Simulation summary

VHf2N4 (Cmcm, no. 63) by r²SCAN → computed energy band gap 0.00 eV